* (101)-oriented alpha-cristobalite SiO$_{2}$ with 4.9 Q3 Si-OH surface sites per nm², band of the rock of CH3 bonded to N (mixed with the antisymmetric deformation of CH3 bonded to N; the higher in wavenumber of 2 such; 3 modes per cell) at the reacting site after the step Al-O-H* + Hf(NMe2)4 → Al-O-Hf(NMe2)3* + HNMe2 (earlier: AlMe3 monomer binds at O-H and loses Me as CH4, then H2O replaces the grafted group's Me with OH, releasing CH4 (twice)), cell covering 1.6 square nanometres: r2SCAN+rVV10 (remark: such values missed their lab check in r2SCAN+rVV10; the product may have lower forms) harmonic wavenumber of the band's lowest mode 1254 cm-1, harmonic wavenumber of the band's highest mode 1282 cm-1
* Si(100)-(2×1) with the dangling bond of each dimer atom saturated by H, band of the rock of CH3 bonded to C (mixed with the C-C stretch of CH3 bonded to C; the 3rd highest in wavenumber of 5 such; 5 modes per cell) at the reacting site after the step Si-H* + Mo(NtBu)2(NMe2)2 → Si-Mo(NtBu)2(NMe2)* + HNMe2, cell covering 1.2 square nanometres: r2SCAN+rVV10 (remark: the product may have lower forms) harmonic wavenumber of the band's lowest mode 920 cm-1, harmonic wavenumber of the band's highest mode 956 cm-1